First-principles data

compound	symmetry	case	theory	result
Ag2CuSn	Pmm2	+1% uniaxial strain along [010]	GGA-PBE	electronic density of states near the Fermi level (within about 0.2 eV) 0.273 states/eV per atom; strain energy per atom 0.379 meV atom⁻¹; longitudinal stress in uniaxial tension (+) or compression (−) 0.593 GPa
tetragonal CHf3N3V	I4mm	cell parameters taken from Hf3ZrCN3	GGA-PBE	electronic density of states near the Fermi level (within about 0.2 eV) 0.484 states/eV per atom
C11b NbSi2	I4/mmm	-	GGA-PBE	electronic density of states near the Fermi level (within about 0.2 eV) 0.318 states/eV per atom; mean magnitude of the group velocity on the Fermi surface 6.632 10⁵ m/s
tetragonal lanthanum ruthenium germanide (LaRu2Ge2)	I4/mmm	pressure: 8 GPa	DFT-LDA	electronic density of states near the Fermi level (within about 0.2 eV) 0.452 states/eV per atom
HfTaSi4	F222	-	PBE+SOC	electronic density of states near the Fermi level (within about 0.2 eV) 0.218 states/eV per atom
cubic osmium oxide (OsO3)	Pm-3m	-	GGA-PBEsol	electronic density of states near the Fermi level (within about 0.2 eV) 0.388 states/eV per atom; mean magnitude of the group velocity on the Fermi surface 6.926 10⁵ m/s; Hill shear modulus 123.6 GPa; Young's modulus E in the Hill approximation 318.3 GPa; elastic constant C11 620.4 GPa; elastic constant C12 65.10 GPa
1T-PtSe2	-	-	DFT-LDA	electronic density of states near the Fermi level (within about 0.2 eV) 0.266 states/eV per atom
tetragonal bismuth oxide (BiO2)	P42/mnm	pressure: 2 GPa	LAK	electronic density of states near the Fermi level (within about 0.2 eV) 0.358 states/eV per atom